Simulation summary

r²SCAN run on BaNiAuP in P4/nmm, (101) surface, 3.7 Å film finished: electron affinity χ = 4.08 eV
HSEsol run on CdCa2AsSb in Cmc2_1, (100)-oriented surface, 8.8 Å thick film finished: electron affinity χ = 2.90 eV
HISS run on ZrSnBr6 in R-3, (11-20)-oriented surface, 10.2 Å thick film finished: electron affinity χ = 4.34 eV
PBEsol run on LaMnSbO6 in P312, (11-20) surface, 5.1 Å film finished: electron affinity χ = 4.97 eV
r²SCAN run on V6WO12 in R-3, (11-20) surface, 8.9 Å film finished: electron affinity χ = 3.61 eV
HSEsol run on NaAcPb2S4 in I4/mmm, (100) surface, 5.9 Å film finished: electron affinity χ = 2.23 eV
MGGAC run on YScSb2 in Pmmn, (001) surface, 8.4 Å film finished: electron affinity χ = 3.99 eV
HSE06 run on Hg4BeTe5, (010)-oriented film, thickness ≈ 9 Å, indices referred to the ordered cell, S substituted for the outermost Te finished: electron affinity χ = 4.53 eV
HSE06@PBE run on CdSe, (10-10)-oriented film, thickness ≈ 11 Å finished: electron affinity χ = 4.28 eV
LDA run on Pb7Se6Te in C2/m, (001) surface, 9.6 Å film finished: electron affinity χ = 3.80 eV
HISS run on PdBaO3 in P6_3mc, (11-20)-oriented surface, 8.5 Å thick film finished: electron affinity χ = 3.31 eV
r²SCAN run on AgF2H in R-3m, (11-20)-oriented surface, 5.5 Å thick film finished: electron affinity χ = 3.56 eV
HISS run on Ba4SbTe2Br in I4/mmm, (100)-oriented surface, 13.8 Å thick film finished: electron affinity χ = 2.27 eV
HSE06 run on InP, (100)-oriented film, thickness of about 14 Å, with substitution of the outermost P by Sb finished: electron affinity χ = 3.65 eV
N12 run on Zn3Cd2S4Se in I-4m2, (100)-oriented surface, 3.9 Å thick film finished: electron affinity χ = 3.24 eV
LDA run on RbCsO in R3m, (11-20)-oriented surface, 8.2 Å thick film finished: electron affinity χ = 1.74 eV
r²SCAN run on TlScGeBr6 in P312, (11-20)-oriented surface, 7.0 Å thick film finished: electron affinity χ = 3.70 eV
HSEsol run on Ga3NPAs in Imm2, (010)-oriented surface, 3.7 Å thick film finished: electron affinity χ = 3.83 eV
HSE12 run on As2O3, V(O) (q = 0) defect (site 1 of 3) in a sheet, 20-atom host supercell finished: electron affinity χ = 1.91 eV
HSE06 run on Zr3Y4O12 in R-3, (10-11)-oriented surface, 9.6 Å thick film finished: electron affinity χ = 1.24 eV
r2SCAN+D3(BJ) run on Ge2PtS2Te2 in C2/m, ultrathin sheet, 1 layer thick finished: electron affinity χ = 4.89 eV
PBEsol run on Pb3SSe2 in P2_1/m, (010)-oriented surface, 4.3 Å thick film finished: electron affinity χ = 3.24 eV
HISS run on Te2Se, ultrathin sheet (remark: doubtful) finished: electron affinity χ = 4.88 eV
PBEsol run on Ra2TeF2 in I4/mmm, (101)-oriented surface, 8.5 Å thick film finished: electron affinity χ = 0.98 eV